Computed values

formula, space group, system, theory, AMSET input high-frequency relative permittivity
2H-NiBaO3, -, "temperature: 900, bands: hse06, carriers: electrons, doping: 19", perturbation theory (r2SCAN+U), 5.5
ordered GeTe0.75S0.25, "R-3m, No. 166", "temperature: 600, bands: hse06, carriers: holes, doping: 19", perturbation theory (r2SCAN), 19.5
ordered Cd0.5Zn0.5AsP, "C2221, No. 20", "temperature: 600, bands: hse06, carriers: electrons, doping: 19", perturbation theory (r2SCAN), 11.8
Cd2GeTe4, "I-4, No. 82", "temperature: 600, bands: hse06, carriers: electrons, doping: 19", perturbation theory (r2SCAN), 9.7